Calculated properties

rev-vdW-DF2 predicts that SiCl on Si/Rh(211) at an Si precoverage of 23.4 atoms/nm² (1.07 nm² cell) (remark: this method missed its lab check on clean surfaces; the surface itself rearranges; the layer rearranges into a lower form than its reference; an adsorbed state may be short-lived) has an E_f [SiH4(g)/HCl(g)/H2(g) reference] of 1.89 eV and a change in adsorbate binding energy from the clean surface (positive = weakened, negative = strengthened) of 5.55 eV.

PBEsol + non-self-consistent spin-orbit coupling on rescaled r2SCAN geometries predicts that a free-standing wire, 0.6 nm across and running along [2-1-10], of hexagonal tungsten carbide (WC) [P-6m2, hexagonal] (8 atoms per repeat, as W4C4, 300 K, current along the wire) (remark: not checked against measurements) has a ballistic-limit conductance (chemical potential shift Δμ = -0.2 eV) of 4.40 G₀, a ballistic-limit conductance (chemical potential shift Δμ = -0.1 eV) of 4.15 G₀, a ballistic-limit conductance (chemical potential shift Δμ = +0.1 eV) of 3.29 G₀ and a ballistic-limit conductance (chemical potential shift Δμ = +0.2 eV) of 3.12 G₀.

r2SCAN+rVV10 on rescaled PBEsol geometries gives the step along [1-12] on the (110) surface of Cu [Fm-3m] (unreconstructed, one layer high) (remark: this method missed its lab check; not converged with the slab's thickness or the k-mesh; sensitive to numerical error, as the lowest step costs so little) an edge energy per length divided by that of the step parallel to [1-10] of 6.61.

r2SCAN+rVV10 gives dichlorobis(cyclopentadienyl)hafnium adsorbed on a full inhibitor layer of (dimethylamino)trimethylsilane (bound by SiMe3(NMe2) + H* → SiC3H9* + C2H7N; 2.8 per nm²) on a-SiO2 with a surface OH coverage of 4.1 per nm² (1.45 nm² cell) (remark: not checked against measurements; one patch of a glass that a learned potential made; the slab has a lower form) an E_ads of the molecule (negative = bound) of -0.63 eV.

DFT-LDA predicts that a (001) superlattice of rutile TiO2 and HfO2 (7 and 1 cation planes in turn, stress-free, space group Pmna, the ideal rutile cell's axes a ≤ b) (remark: not checked against measurements) has a cell parameter a of 4.585 Å, a b-axis length of 4.585 Å, a c lattice parameter of 2.956 Å, a volume per f.u. of 31.08 Å3 and a largest departure of a unit-cell angle from 90° of 0.4 deg.

r2SCAN on PBEsol geometries gives Si randomly substituted for Co in hexagonal cobalt (Co) [P6_3/mmc, hexagonal] (3.1 per 100 lattice sites, begun with parallel moments) (remark: this functional tends to overestimate metals' moments) an average magnitude of the atomic magnetic moments of 1.68 Bohr magnetons and a largest local magnetic moment magnitude of 1.79 Bohr magnetons.

transition-state theory with Eckart tunneling on ωB97M-V//ωB97X-D3(BJ) predicts that the exchange reaction HfCl4(g) + Zn(C2H5)2(g) → Hf(C2H5)Cl3(g) + Zn(C2H5)Cl(g) (remark: not checked against measurements; part of the path wasn't followed, so the barrier may be higher; overstated, as the saddle lies below the reactants) has a log₁₀ reaction probability per collision (100 °C, high-pressure limit) of -3.3, a log₁₀ reaction probability per collision (200 °C, high-pressure limit) of -3.9, a log₁₀ reaction probability per collision (300 °C, high-pressure limit) of -4.3 and a log₁₀ reaction probability per collision (400 °C, high-pressure limit) of -4.5.

B2GP-PLYP-D3(BJ)//ωB97X-D3(BJ) predicts that the electron-induced cleavage of a free Se(CF3)Cl molecule into neutral SeCl, the CF3⁺ fragment ion and 2 outgoing electrons (remark: not checked against measurements) has a thermochemical onset at 0 K of 11.49 eV.

transition-state theory on ωB97M(2)//PBE0-D3(BJ) predicts that the gas-phase reaction PBr3 + H2O → PBr2(OH) + HBr (remark: not checked against measurements; the barrier from the reactants' complex may be much higher) has a decadic logarithm of the rate per molecule (s⁻¹) at T = 200 °C with 100 Pa of the co-reactant of -17.3, a decadic logarithm of the rate per molecule (s⁻¹) at T = 300 °C with 100 Pa of the co-reactant of -13.8 and a decadic logarithm of the rate per molecule (s⁻¹) at T = 400 °C with 100 Pa of the co-reactant of -11.4.

a collision-limit estimate on PBE0-D3(BJ) gives the gas-phase reaction AlCl2(NEtMe) → AlCl2 + NEtMe (remark: not checked against measurements) a log10 of an upper bound on the high-pressure rate constant in s⁻¹ at 200 °C of -20.7, a log10 of an upper bound on the high-pressure rate constant in s⁻¹ at 300 °C of -13.7 and a log10 of an upper bound on the high-pressure rate constant in s⁻¹ at 400 °C of -8.8.

ωB97M-V/SMD//B3LYP-D4 predicts that TS1 for Si–N bond cleavage in SiF3–NHSiH3 (silicon nitride cluster model) by HF2⁻ in water (3 further explicit waters, etchant at 1 mol/L, associative path; at this point: Si-F forms) (remark: the vibrations don't confirm a saddle) has a Si-N Wiberg bond order (bond to the leaving group) of 0.86, an IAO-derived charge of the silicon center of 2.07 e and a q_IAO(leaving N) of -1.22 e.

r2SCAN meta-GGA predicts that an interstitial water molecule (undissociated or as an OH pair) in a-Ga2O3 (charge 0, as two hydroxyls, with O bonded to Ga at 1.90 Å, Ga at 1.92 Å, and O bonded to Ga at 1.87 Å, Ga at 2.25 Å) (remark: a learned potential made the glass) has a maximum harmonic wavenumber ν̃_max of the defect atoms, host held fixed of 3292 cm^-1 and an average Bader charge of those O atoms of -1.31 e.